rhombohedral TaSSe in R3m, two-dimensional (2D) nanosheet, 1 layer thick by PBE+D3(BJ) -> density of states within about 0.2 eV of the Fermi level 0.798 states/eV per atom
WGeSi in Fmm2, (010) surface, 7.0 Å film by PBE -> density of states within about 0.2 eV of the Fermi level 0.643 states/eV per atom
trigonal In2GaSeS3 in P3m1, two-dimensional (2D) nanosheet, 1 layer thick by LDA -> density of states within about 0.2 eV of the Fermi level 0.418 states/eV per atom
tetragonal Mn2NiZn in P4/mmm by PBEsol -> density of states within about 0.2 eV of the Fermi level 0.674 states/eV per atom, mean Fermi velocity 3.153 10⁵ m/s, spin polarisation near the Fermi level -47.02 %, largest spin moment on one atom 3.107 μB, shear modulus (Hill average) 53.29 GPa, Young's modulus (Hill average) 141.5 GPa
hexagonal close-packed Ru(0001) surface, t_film = 4.3 Å by PBEsol+SOC -> density of states within about 0.2 eV of the Fermi level 1.387 states/eV per atom
orthorhombic PdPt2Ni(110) surface in Pmmm, t_film = 6.7 Å by PBE -> density of states within about 0.2 eV of the Fermi level 1.769 states/eV per atom, spin polarisation near the Fermi level -47.33 %, largest spin moment on one atom 0.943 μB
trigonal HfTi2N3 in P-3m1 by PBE -> density of states within about 0.2 eV of the Fermi level 0.370 states/eV per atom
PdPb2 in I4/mcm, (101) surface, 8.9 Å film by r²SCAN -> density of states within about 0.2 eV of the Fermi level 0.518 states/eV per atom
hexagonal MnCo in P-6m2 by PBEsol -> density of states within about 0.2 eV of the Fermi level 1.284 states/eV per atom, mean Fermi velocity 3.203 10⁵ m/s
NiSiAs in F-43m, (110) surface, 7.9 Å film by revPBE (remark: doubtful) -> density of states within about 0.2 eV of the Fermi level 0.361 states/eV per atom
tetragonal TaSiAs(100) surface in P4/nmm, t_film = 5.2 Å by LDA -> density of states within about 0.2 eV of the Fermi level 0.886 states/eV per atom
trigonal ordered PtNiGe0.5Si0.5 in P3m1 by PBEsol -> density of states within about 0.2 eV of the Fermi level 0.413 states/eV per atom
tetragonal ordered Ge0.5SiSn0.5C in I-4m2 by r²SCAN -> density of states within about 0.2 eV of the Fermi level 0.080 states/eV per atom
orthorhombic Ta2WSi6 in C222 by PBE -> density of states within about 0.2 eV of the Fermi level 0.283 states/eV per atom
tetragonal RuNiAl2(110) surface in P4/mmm, t_film = 10.5 Å by PBE -> density of states within about 0.2 eV of the Fermi level 0.558 states/eV per atom
Co2Al5 in C2/m, (110) surface, 10.4 Å film by LDA -> density of states within about 0.2 eV of the Fermi level 0.617 states/eV per atom
TiNiGe2 in Pmn21, (100) surface, 5.8 Å film by PBEsol -> density of states within about 0.2 eV of the Fermi level 0.799 states/eV per atom
NaBi, (110) film, about 12 Å thick ({100} on the underlying cubic axes), with Li for the outermost Na by RPBE (remark: doubtful) -> density of states within about 0.2 eV of the Fermi level 0.580 states/eV per atom
tetragonal SrAuSi3 in I4mm by r²SCAN -> density of states within about 0.2 eV of the Fermi level 0.228 states/eV per atom
rock-salt ZrC(110) surface in Fm-3m, t_film = 9.9 Å by r²SCAN -> density of states within about 0.2 eV of the Fermi level 0.238 states/eV per atom
β-Sn in I41/amd, (101) surface, 22.7 Å film by PBE -> density of states within about 0.2 eV of the Fermi level 0.501 states/eV per atom
monoclinic RuCoSi4(110) surface in C2/m, t_film = 7.1 Å by PBEsol -> density of states within about 0.2 eV of the Fermi level 0.470 states/eV per atom
PdNiGeSi in Pmc21, (010) surface, 12.1 Å film by PBE -> density of states within about 0.2 eV of the Fermi level 0.456 states/eV per atom
CoFe, (010) slab, approx. thickness: 8 Å, orientation: {110} (parent cubic basis) by PBEsol (remark: doubtful) -> density of states within about 0.2 eV of the Fermi level 0.896 states/eV per atom
RbC8 in P6/mmm, (10-10) surface, 17.1 Å film by LDA -> density of states within about 0.2 eV of the Fermi level 0.426 states/eV per atom
1T-CrTe2 in P-3m1, sheet, 1 layer by PW91 -> density of states within about 0.2 eV of the Fermi level 0.537 states/eV per atom, spin polarisation near the Fermi level 62.38 %, largest spin moment on one atom 3.124 μB
A7 Sb(11-20) surface, t_film = 8.8 Å by LDA -> density of states within about 0.2 eV of the Fermi level 0.227 states/eV per atom
tetragonal ThRu2Ge2 in I4/mmm by r²SCAN -> density of states within about 0.2 eV of the Fermi level 0.442 states/eV per atom
Ni3Te2 in P21/m, (001) surface, 15.2 Å film by WC -> density of states within about 0.2 eV of the Fermi level 0.889 states/eV per atom
fluorite-type CoSi2(111) surface, t_film = 9.2 Å by LDA -> density of states within about 0.2 eV of the Fermi level 0.670 states/eV per atom
orthorhombic ZrCoH3 in Cmcm by LDA -> density of states within about 0.2 eV of the Fermi level 0.465 states/eV per atom, spin polarisation near the Fermi level 1.99 %, largest spin moment on one atom 0.423 μB
orthorhombic Nb2RhGa(110) surface in Pmmm, t_film = 9.3 Å by WC -> density of states within about 0.2 eV of the Fermi level 0.696 states/eV per atom